Calculated properties

Q: What does PBEsol give for OSb2Sr2Zn2 (No. 194)?
A: The heat of formation is -1.15 eV per atom.